First-principles data

InAl₃P₄ (space group P4̄3m, No. 215), sodium-for-aluminum substitution, chemically ordered alloy / DD-RSH-CAM / lowest stable charge state: -2 e
ferroelectric LiTaO₃, gold-for-tantalum substitution / HSE06 hybrid DFT / lowest stable charge state: -4 e
Mg₃CdTe₄ (space group P4̄3m, No. 215), platinum-for-magnesium substitution, chemically ordered alloy / DD-RSH-CAM / lowest stable charge state: -2 e
Si₂CN₄ (space group Aea2, No. 41), niobium-for-carbon substitution / HSE06 hybrid DFT (remark: the carriers may be the host's own; a charge may not be stable; a further charge may be stable; this method missed its lab check) / lowest stable charge state: -3 e